{"formula": "OsRb2Br4F2", "sg": "C2/m, No. 12", "case": "Mössbauer hyperfine parameters of 189Os", "xc": "r2SCAN+rVV10", "eQV_zz(Os) [mm/s]": 13.86, "osmium electric field gradient (Vzz) [×10²¹ V/m²]": 19.5, "EFG asymmetry parameter η at the Os site": 0.01}
{"formula": "OsRbTeO6", "sg": "P312, No. 149", "case": "Mössbauer hyperfine parameters of 189Os", "xc": "r2SCAN", "eQV_zz(Os) [mm/s]": 6.21, "osmium electric field gradient (Vzz) [×10²¹ V/m²]": 8.73, "EFG asymmetry parameter η at the Os site": 0.13}
{"formula": "Os2Sr3O10", "sg": "C2/m, No. 12", "case": "Mössbauer hyperfine parameters of 189Os", "xc": "r2SCAN", "eQV_zz(Os) [mm/s]": 12.89, "osmium electric field gradient (Vzz) [×10²¹ V/m²]": 18.1, "EFG asymmetry parameter η at the Os site": 0.68}
{"formula": "Os2Sr3O9", "sg": "R-3m, No. 166", "case": "Mössbauer hyperfine parameters of 189Os", "xc": "r2SCAN", "eQV_zz(Os) [mm/s]": 0.35}